{"compound": "MgZn7Se8", "space_group": "F-43m", "system": "interstitial Ru, an ordered alloy", "method": "HSE06", "remark": "a lower state may be missing; this method missed its lab check on levels", "luminescence band width at 300 K for capture of an electron by the defect with charge +2 [eV]": 0.38}